IrTi6S2 in P-62m / PBEsol / density of states within about 0.2 eV of the Fermi level 0.605 states/eV per atom